Calculated properties

When the gas-phase ligand exchange MoH2Cp2 + AlI3 → MoHCp2I + AlHI2 is calculated with r²SCAN-D4//ωB97X-D3(BJ) (remark: not checked against measurements), the ΔHr(T = 298 K) is 57.4 kJ/mol. We ran LAK on r²SCAN geometries on a Zn atom (bonded to 4 O; 2.44 Å from the defect) at interstitial H (charge -1; as a hydroxyl; nearest metals Zn at 2.4 Å, Zn at 2.4 Å, Zn at 2.4 Å, Ga at 2.9 Å and Zn at 2.9 Å) in amorphous Ga-Zn oxide (Ga:Zn = 1:5) (remark: such values missed their lab check; a learned potential made the glass; metals trap two of the electrons, and in HSE06 such forms are almost never as stable as charge +1) and found that its electric quadrupole interaction constant C_Q(⁶⁷Zn) is 17.2 MHz. When SiH3* → SiH2* + H* on Mo(111) is calculated with harmonic transition-state theory on r²SCAN+rVV10//rev-vdW-DF2 (remark: the same calculation in rev-vdW-DF2 missed its lab check on barriers), the log10(kf/s⁻¹) at 200 °C is 10.9, the log10(kf/s⁻¹) at 300 °C is 11.3, the log10(kf/s⁻¹) at 400 °C is 11.6 and the log10 of the reverse rate constant in s⁻¹ at 300 °C, per site at unit coverages is 8.3. We ran rev-vdW-DF2 on the reaction (EtCp)* + O* → cyclo[C(CHCH3)CHCHCHCH]* + OH* on Ir(211) and found that its C–H distance in the transition state, breaking bond is 1.40 Å, its dTS(H-O), forming bond is 1.22 Å, its ν‡ (magnitude of the imaginary frequency, fixed slab) is 1388 cm-1, its transition-state net Bader charge of the adsorbate is -0.70 e and its ΔZPE‡ (forward) is -0.17 eV.